Calculated properties

Within PBEsol+SOC, cubic Co in Pm-3n, no. 223 is found to have a net magnetic moment of 1.67 μB/atom. Measurements on Co (P63/mmc) find a saturation moment per atom of 1.72 μB (extrapolated to 0 K).
Ti2Nb2CrN5 in R-3m (R-3m order with 43% unlike pairs) was studied in HSE, where its net magnetic moment equals 0.23 μB/atom.
orthorhombic Mn2C in Pnnm, no. 58 (+1.6% uniaxial deformation along [010], cell otherwise fixed) was studied in GGA-PBEsol, where its net magnetic moment equals 1.07 μB/atom.
Within GGA-PBEsol, rhombohedral Sr4CoAg3 in R-3m, no. 166 (remark: not the ground state) is found to have a net magnetic moment of 0.05 μB/atom.
Ca2MnSbO6 in C2/m (+1.2% shear strain between [001] and [010]) was studied in LDA (remark: not the ground state), where its net magnetic moment equals 0.40 μB/atom.
Within HSE, monoclinic Sr2RuFeO6 in C2/m, no. 12 (+1% uniaxial deformation along [100]) is found to have a net magnetic moment of 0.80 μB/atom.
TiMnTe4 in C2/m was studied in LDA, where its net magnetic moment equals 0.51 μB/atom.
orthorhombic IrCo2Cu2Al in Imm2, no. 44 (under 3 GPa) was studied in r²SCAN, where its net magnetic moment equals 0.65 μB/atom.
ZnCuAl4O8 in F-43m (at 2 GPa) was studied in GGA-PBEsol, where its net magnetic moment equals 0.07 μB/atom.
Within GGA-PBEsol, monoclinic Ca2V3O8 in C2/m, no. 12 ((001)-plane biaxial strain: +1.5%, cell clamped out of plane) is found to have a net magnetic moment of 0.23 μB/atom.
Within GGA-PBEsol, tetragonal FePd2Co5 in I4/mmm, no. 139 (under 1.5 GPa) is found to have a net magnetic moment of 1.45 μB/atom.
Within LDA, triclinic CuS2C2O6F6 in P-1, no. 2 is found to have a net magnetic moment of 0.00 μB/atom.
Within GGA-PBEsol, rhombohedral CoPd5 in R32, no. 155 ((0001)-plane biaxial strain: -3%, cell clamped out of plane) is found to have a net magnetic moment of 0.64 μB/atom.
cubic MnRh in Pm-3m, no. 221 (two-up, one-down spin sequence) was studied in HSE, where its net magnetic moment equals 0.89 μB/atom.
Within GGA-PBEsol, rhombohedral RuAgF6 in R-3, no. 148 (-1.2% uniaxial deformation along [0001]) is found to have a net magnetic moment of 0.38 μB/atom.
Within GGA-PBEsol, tetragonal Cu2MnCl4 in I-4, no. 82 is found to have a net magnetic moment of 0.71 μB/atom.